First-principles data

The (100) surface of Ti2Ir (I4/mmm) (4.6 Å film) was studied in mBEEF, where its electronic DOS in a window of about ±0.2 eV centered on the Fermi energy equals 1.372 states/eV per atom. The (110) surface of Nb4Mo3Cr (P4/mmm) (4.5 Å film) was studied in PBEsol+SOC, where its electronic DOS in a window of about ±0.2 eV centered on the Fermi energy equals 1.403 states/eV per atom, its max. atomic spin moment m$_{s}$ equals 1.352 Bohr magnetons and its maximum absolute site-resolved orbital moment m$_{orb}$ equals 0.017 Bohr magnetons. Within MVS, PdAg5Sn2 (P3m1) is found to have an electronic DOS in a window of about ±0.2 eV centered on the Fermi energy of 0.300 states/eV per atom. Within HSE06, a (110) slab of Ti$_{5}$Rh$_{4}$Pd (P4/mmm, no. 123) (8.2 Å thick layer) is found to have an electronic DOS in a window of about ±0.2 eV centered on the Fermi energy of 0.567 states/eV per atom. Within optPBE-vdW, the (10-10) surface of ZrAgAl (P-62m) (17.6 Å film) is found to have an electronic DOS in a window of about ±0.2 eV centered on the Fermi energy of 0.741 states/eV per atom. The (001) surface of Pt6Ni2Al (C2/m) (7.7 Å film) was studied in HSE06, where its electronic DOS in a window of about ±0.2 eV centered on the Fermi energy equals 0.372 states/eV per atom, its spin polarisation near the Fermi level equals -6.40 % and its max. atomic spin moment m$_{s}$ equals 1.457 Bohr magnetons. CoCu$_{3}$In$_{6}$ (P3m1, no. 156) was studied in r2SCAN, where its electronic DOS in a window of about ±0.2 eV centered on the Fermi energy equals 0.307 states/eV per atom. A (100) slab of SrPtAuAl$_{5}$ (Imm2, no. 44) (6.2 Å thick layer) was studied in r2SCAN (remark: doubtful), where its electronic DOS in a window of about ±0.2 eV centered on the Fermi energy equals 0.380 states/eV per atom. The (11-20) surface of Pt2NiSi4 (R-3m) (7.5 Å film) was studied in r2SCAN, where its electronic DOS in a window of about ±0.2 eV centered on the Fermi energy equals 0.406 states/eV per atom. A (100) slab of BaIrGe (P4/nmm, no. 129) (10.5 Å thick layer) was studied in HSE06, where its electronic DOS in a window of about ±0.2 eV centered on the Fermi energy equals 0.453 states/eV per atom. Within LDA, a (101) film of Zr5Ga3 (about 7 Å thick) is found to have an electronic DOS in a window of about ±0.2 eV centered on the Fermi energy of 1.280 states/eV per atom. A (010) slab of HfIn$_{2}$ (Cmmm, no. 65) (20.2 Å thick layer) was studied in AM05, where its electronic DOS in a window of about ±0.2 eV centered on the Fermi energy equals 0.386 states/eV per atom.